Simulation summary

the gas-phase dissociation MnCp(C2H4)(CO)2 → MnCp(CO)2 + C2H4; PBE0-D3(BJ)//ωB97X-D3(BJ) (remark: not checked against measurements; the double hybrid and the other functionals disagree; a ground state's spin is unsure); bond dissociation energy at 0 K: 1.17 eV
cubic CoSi₂ (cobalt silicide) [#225], randomly distributed substitutional Pt on Co sites, 9% of Co sites, equivalent to 2.9 per 100 total lattice sites; PBEsol; typical spacing from one platinum atom to the closest other platinum atom: 3.83 Å; typical distance d(Pt–Co) to the closest Co atom: 3.77 Å; typical distance d(Pt–Si) to the closest Si atom: 2.44 Å; typical spacing from one cobalt atom to the closest other cobalt atom: 3.74 Å; typical distance d(Co–Si) to the closest Si atom: 2.28 Å; typical spacing from one silicon atom to the closest other silicon atom: 2.60 Å
interstitial-type O defect near the boundary of non-crystalline Al₂O₃ on non-crystalline InGaZnO₄, 4.4 Å from interface 1 in a-InGaZnO₄, bonded to 2 O for q = +2 and to 2 Ga + 1 Zn for q = -2, E_F at the VBM of a-InGaZnO₄, relative to O₂ molecules; r²SCAN (remark: one site in one model; the defect moves or rebonds away from this site; not checked against measurements); formation energy (q = 0): 0.53 eV
aqueous [WO₃(C₂H₄O₂)(H₂O)]²⁻ ion, distorted octahedral, singlet, ligand bound by 2 alcohol O; ligand, in any protonation state: ethylene glycol; B3LYP-D4/C-PCM with no outer waters; maximum harmonic vibrational wavenumber: 3840 1/cm
Co [P63/mmc], under a constant hydrostatic pressure of 4 GPa, in tension along [0001], other stresses relaxed, stress and strain counted from the hydrostatic state; PBEsol (remark: past the first instability in PBEsol); magnetic moment per 2-atom cell at 12.5% tensile strain: 3.31 μB; magnetic moment per 2-atom cell at 15% tensile strain: 3.35 μB; magnetic moment per 2-atom cell at 17.5% tensile strain: 3.38 μB; magnetic moment per 2-atom cell at 20% tensile strain: 3.41 μB; magnetic moment per 2-atom cell at 22.5% tensile strain: 3.43 μB; magnetic moment per 2-atom cell at 25% tensile strain: 3.46 μB
MgAl2O4 spinel [Fd-3m], interstitial P; HSE06 (remark: the guest may have taken a host atom's site; this charge state isn't settled); r_min(P–O), charge state q = +5: 1.54 Å; r_min(P–Al), charge state q = -3: 2.21 Å
diffusion of Al along the Σ9 (221)[11̄0] symmetric tilt grain boundary of fcc Cu; RPBE (remark: the same calculation in r2SCAN missed its lab check); [11̄0] diffusion activation energy, migration plus any defect formation: 0.84 eV; [114̄] diffusion activation energy, migration plus any defect formation: 0.84 eV; change in diffusion activation energy from bulk to boundary (direction of lowest activation energy): -0.79 eV; lowest grain-boundary diffusion activation energy relative to bulk, including the segregation energy: -0.80 eV
Si(111), with one OH on each top Si atom, band of the Si-O stretch of OH bonded to Si (5 modes per cell) at the reacting site before the step O-H* + MoO2Cl2 → O-MoO2Cl* + HCl, 1.2 nm² cell; rev-vdW-DF2 (remark: an idealized termination); intensity-weighted mean harmonic frequency: 798 1/cm
(V_O + H) near the interface of GaN(0001) with overlying Al₂O₃, 4.8 Å inside the a-Al₂O₃ layer, measured from interface 1 with the Ga-face (0001) of GaN; HISS (remark: one site in one model; includes a wider rearrangement of the stack; not checked against measurements); binding energy relative to an isolated H atom with the Fermi level at the conduction band minimum of GaN (positive = bound): 2.09 eV
am-In₂O₃, O atom (bonded to 4 In; 2.91 Å from the defect) at interstitial H (charge -1; as a hydroxyl; nearest metals In at 2.6 Å, In at 2.7 Å, In at 2.7 Å, In at 2.9 Å and In at 2.9 Å); r²SCAN (remark: such values missed their lab check; a learned potential made the glass; metals trap two of the electrons, and in HSE06 such forms are almost never as stable as charge +1; includes a lasting rearrangement of the glass); ¹⁷O quadrupole coupling constant (C_Q): -3.13 MHz; electric-field-gradient (EFG) asymmetry η: 0.63
hydroxylated monoclinic HfO2(-111), with 2.3 terminal OH and 2.3 bridging OH per nm², band of the antisymmetric Hf-O stretch of O bonded to three Hf and Si (mixed with the skeletal bend at Si bonded to three Cl and two O; one mode per cell) at the reacting site after the step O-H* + SiCl4 → O-SiCl3* + HCl, 1.3 nm² cell; PBEsol (remark: such values missed their lab check in r2SCAN+rVV10; the product may have lower forms; less sure, as it couples to atoms that were held); ω_harm: 516 1/cm
cubic PtAl₂ intermetallic [#225], interstitial Ar atom, minimum-energy configuration, Ar_Pt plus kicked-out Pt, Ar coordination 8 Al + 1 Pt, off-lattice host Pt; r²SCAN; ħω_min of the three Ar normal modes (frozen host): 14 meV; intermediate ħω of the three localized Ar modes in a rigid host lattice: 14 meV; highest of the three localised-mode energies of argon (frozen host): 21 meV
nitrogen incorporated in place of oxygen in a low-density amorphous InGaZnO₄ network (mass density 4.75 g/cm³), oxygen position formerly bound to one gallium (1.84 Å) and two indium atoms (2.04, 2.11 Å); HSE06 (remark: a learned potential made the glass; not checked against measurements, and a related check on crystals missed; a single hole may be bound too weakly; one site in one model); correlation energy U: -0.21 eV
In monomer on Au(111); PBEsol (remark: the same calculation in r2SCAN+rVV10 missed its lab check on metal adatoms); adsorption energy referenced to the isolated gas-phase atom (negative if bound): -2.996 eV
F on N's site with added H near the interface of Si3N4 on the polar faces of GaN, 3.2 Å into the GaN from interface 1, the Ga face, (0001), of GaN against Si3N4; HSE06 (remark: one site in one model; not checked against measurements); passivation energy referenced to molecular H₂ (negative = exothermic, E_F at mid-gap of GaN): 0.69 eV
amorphous Na2Si2O5, one H2O molecule, at one cell's bottleneck, in a ring of 1 Na, 5 Si and 6 O atoms, centred 2.21 Å from the nearest atom of the undisturbed glass, closest contact H to O 1.58 Å; transition-state theory on r2SCAN+rVV10 (remark: not checked against measurements; a learned potential made the glass; may hold only below about 10^-8 Pa; for the intact gas, which may also react with the glass; a lower path may be missing; uncertain by an order of magnitude or more; a real film may be far more permeable); log10(P in mol/m/s/Pa) for the given cell, dilute-gas regime, 25 °C: -18.3
aqueous conversion of [Zr(C6H5O7)(H2O)5]⁺ (square antiprismatic, singlet, ligand bound by 1 alcohol O and 2 carboxyl O, protonated at carboxyl O) to [Zr(C6H5O7)(H2O)4]⁺ (capped trigonal prismatic, singlet, ligand bound by 1 alcohol O and 2 carboxyl O, protonated at carboxyl O), balanced by liquid water; ligand, in any protonation state: citrate; r2SCAN-D4/SMD//B3LYP-D4 with no outer waters (remark: not checked against measurements); standard Gibbs free energy change at 25 °C: 8.5 kJ/mol
TiI₃–I bond-breaking step TiI₄* → TiI₃* + I* on Al-terminated Al₃Ti(110) with 3.6 CH₃CH(CH₂)CH₃ nm⁻² preadsorbed, in-plane cell area 1.4 nm²; r2SCAN+rVV10//rev-vdW-DF2 (remark: the same calculation in rev-vdW-DF2 missed its lab check on clean surfaces' barriers; it may split as it lands); forward activation barrier from the adsorbed reactant: 0.69 eV
aqueous [Cu(NH2OH)3(H2O)3]²⁺, octahedral, doublet, ligand bound by 1 O on N and 2 amine N, protonated at O on N ×2 and amine N; ligand, in any protonation state: hydroxylamine; B3LYP-D4/C-PCM with 12 explicit outer waters; mean Cu–N_amine distance: 2.035 Å; mean bond length from Cu to the ligand's O on N: 2.048 Å; mean Cu–O(aqua) distance: 2.303 Å; hydrogen-bond number N_HB (donor: solute, acceptor: outer waters): 7; no. of H-bonds accepted from outer H₂O: 4
amorphous multicomponent oxide with In, Ga and Zn cations in a mole ratio of 1:3:2, O atom (bonded to 1 In, 1 Ga and 2 Zn; 3.05 Å from the defect) at an O vacancy (charge +2; the missing O was bonded to 1 In, 1 Ga and 2 Zn; nearest metals Ga at 2.0 Å, Zn at 2.1 Å, Zn at 2.5 Å, In at 2.7 Å and Ga at 3.5 Å); LAK on r2SCAN geometries (remark: such values missed their lab check; a learned potential made the glass; includes a lasting rearrangement of the glass; the sign means little, as η is near 1); ¹⁷O quadrupole coupling constant (C_Q): 2.39 MHz
cubic TiC (titanium carbide) [#225], migration of the N interstitial, in its equilibrium configuration N kicks out a host C atom and occupies its site; RPBE + harmonic transition-state theory on rescaled r2SCAN geometries and vibrations (remark: not checked against measurements; the lowest interstitial has a host atom off its site, which may take a high barrier to reach; in the undisturbed crystal it would dissolve less, bind to vacancies much more strongly and perhaps move faster; most of the impurity would be trapped at vacancies, so a measured diffusivity would be lower); log₁₀[D(100 °C)/(m² s⁻¹)]: -46.7; log₁₀[D(400 °C)/(m² s⁻¹)]: -29.3; log₁₀[D(800 °C)/(m² s⁻¹)]: -21.2; activation energy for diffusion from the Arrhenius slope at 400 °C: 2.89 eV; log10 of the diffusion pre-exponential factor D_0 (m²/s) at 400 °C: -7.6
polar orthorhombic (Pca21) Hf₀.₂₅Zr₀.₇₅O₂ with Si on 3.12% of the cation sites, fully relaxed, one Zr₂₄Hf₇SiO₆₄ SQS, uniform shift-across (SA) switching path through Pbcm, O passing through the cation planes; PBEsol (remark: not checked against measurements); transition-state energy for polarization switching, relative to the initial polar state: 155.0 meV per formula unit; energy of the switched state relative to the initial state, with the dopant sites unchanged: -0.4 meV per formula unit; P_s = ΔP/2 along the c axis: 72.2 μC/cm²
ZrSiO4 [I41/amd], H migration by the interstitial mechanism, path: the lowest for long-range travel, charge -1; r²SCAN (remark: not checked against measurements); migration barrier at a hydrostatic volumetric strain of -1.5%: 0.359 eV; migration barrier at a hydrostatic volumetric strain of +1.5%: 0.389 eV; migration energy at -2% biaxial strain in the (001) plane: 0.379 eV; migration energy at +2% biaxial strain in the (001) plane: 0.338 eV; migration energy at -1% strain under uniaxial stress along [100], most favorable orientation: 0.403 eV; migration energy at +1% strain under uniaxial stress along [100], most favorable orientation: 0.391 eV
cubic RhAl intermetallic [#221], Y at the Rh position; RPBE on r2SCAN geometries (remark: not checked against measurements; may not be converged with the cell's size); solution energy of Y relative to bulk Y and bulk Rh: 3.74 eV
graphene (free-standing) with a six-atom, single-ring hole whose 6 rim atoms each bear one F, plus one Si atom; RPBE-D3(0) on r2SCAN+rVV10 geometries (remark: barely checked against measurements; a lower state that displaces an atom of the sheet isn't counted); energy required to remove the atom from its most stable site to the free-atom state: 1.25 eV; energy relative to an adatom on the pristine sheet, at its deepest site: -0.82 eV
GaN(10-10), with one F on each top Ga and one H on each top N, Mo atom (in Cl2MoO2; bonded to 2 O and 2 Cl, and to 2 F of the surface) of reacted MoO2Cl2 (turned into Cl2FMoO2 (with F from the slab, on F and Ga)), coverage = 1.01/nm2; HSE06 ΔSCF on r2SCAN+rVV10 geometries (remark: not checked against measurements; other products may be lower; less sure, as electrons probably drifted into a level that the hole pulls down; less sure for a transition metal in a compound); E_B(Mo 3d5/2) − E_B(Mo 3d5/2, Mo bonded to 2 O and 2 Cl in MoO₂Cl₂ gas): -0.39 eV
NiAl (CsCl prototype), Σ3 (112)[11̄0] symmetric tilt grain boundary, W on Ni site, areal solute density 1/0.80 nm⁻²; PBEsol (remark: not checked against measurements); segregation energy at the most stable site, relative to a substitutional site in bulk NiAl (negative = favorable segregation): -0.47 eV
CdTe (F-43m) with Na on 1.56% of the Cd sites (2.3×10²⁰ cm⁻³), periodic array of neutral dopants, at the undoped r2SCAN+rVV10 lattice, no spin-orbit coupling; r²SCAN (remark: the same calculation in HSE06 missed its lab check); theoretical band-gap change ΔE_g for jellium hole doping of the pure host to the same carrier concentration: 0.007 eV; shift of the absorption edge to higher energy in the dopant-free host with the same number of holes in jellium: 0.168 eV; optical effective mass of the undoped host with the same number of holes in a jellium background: 0.601 m0; unscreened intraband plasma energy ħω_p of the undoped host cell charged with an equal number of holes in jellium: 0.720 eV
pristine (111) facet of Ni, ordered monolayer of the carboxylic acid C7HF5O2 (R-COOH → RCOO* + ½ H2, R = pentafluorophenyl), coverage 2.75 molecules nm⁻², 1 per surface cell; optB88-vdW on rev-vdW-DF2 geometries (remark: not checked against measurements; uncertain by about 0.2 μB); spin moment change Δm_s of the FM slab on coating: 0.0 μB per molecule
cubic RuTi intermetallic [#221], Na at the Ti position, Δμ_i ≤ 0 and vacancy E_f ≥ 0 as the only bounds on the rich limits, no limits from other compounds; PBEsol on r2SCAN geometries (remark: not checked against measurements; may not be converged with the cell's size); solution energy of Na under Ru-rich conditions, relative to bulk Na: 2.00 eV; solution energy of Na under Ti-rich conditions, relative to bulk Na: 3.51 eV
wurtzite AlN [P63mc], Ga on Al's site next to a vacancy of Al, net spin 3 μB at charge 0 and 2 μB at charge -1; DD-r2SCAN + one-dimensional multiphonon theory with HSE06 coupling (remark: the carrier changes its orbital on the way; from an extrapolated curve; other routes probably dominate; such values missed their lab check badly, and real capture can be far faster); hole trapping cross-section at 300 K, direct multiphonon mechanism, trap charge -1 before capture: 6.3e-23 cm²
gaseous RuCp(CO)2, name: dicarbonyl(cyclopentadienyl)ruthenium; G0W0@ωB97X-D3(BJ)//ωB97X-D3(BJ) (remark: not checked against measurements); BE of occupied level 19 (levels counted from the highest, degeneracies grouped): 18.4 eV; BE of occupied level 20 (levels counted from the highest, degeneracies grouped): 18.5 eV; BE of occupied level 21 (levels counted from the highest, degeneracies grouped): 18.5 eV; BE of occupied level 22 (levels counted from the highest, degeneracies grouped): 23.1 eV; BE of occupied level 23 (levels counted from the highest, degeneracies grouped): 27.4 eV; BE of occupied level 24 (levels counted from the highest, degeneracies grouped): 34.0 eV